Simulation summary

m-HfO$_{2}$, V_O, threefold-coordinated O site, +2 charge state by HSE06 (remark: a lower structure may have been missed; this charge state may not be the stable one) → shortest vacancy–O distance 2.15 Å, distance from the vacancy site to its 3 nearest Hf neighbors 2.28 Å, vacancy–O distance (2nd nearest O atom) 2.36 Å, distance of the 3rd closest oxygen atom from the vacancy center 2.47 Å
alpha-Al2O3 [R-3c], vacancy on Al's site, charge -3 by GGA-PBEsol (remark: a lower structure may have been missed; this charge state may not be the stable one) → distance from the vacancy site to its 3 nearest O neighbors 2.01 Å, d(vacancy–O) for the 4th–6th closest O 2.12 Å
c-In$_{2}$O$_{3}$, V_O, defect charge of +2 by HSE06 (remark: a lower structure may have been missed; this charge state may not be the stable one) → distance of the 3rd closest oxygen atom from the vacancy center 2.65 Å, distance from the vacancy site to the 4th closest O atom 2.70 Å
m-ZrO$_{2}$, V_O, fourfold-coordinated O site, +2 charge state by HSE06 (remark: a lower structure may have been missed; this charge state may not be the stable one) → distance from the vacancy site to the 4th closest O atom 2.47 Å